DFT results

## cesium zinc arsenide CsZnAs (P6$_3$/mmc, hexagonal)
r2SCAN+rVV10 results
formation energy: -0.6 eV/atom

## Ba$_2$SrTeO$_6$ (R-3, rhombohedral)
hybrid DFT (HSE06) results
formation energy: -2.4 eV/atom